PBEsol run on cubic FrCsKLaI₆ (F-43m, No. 216) (remark: doubtful: the cell and its end members may not have kept one structure) finished: enthalpy of mixing ΔH_mix from the Fm-3m end members Fr₂KLaI₆ and Cs₂KLaI₆ = 0.001 meV atom⁻¹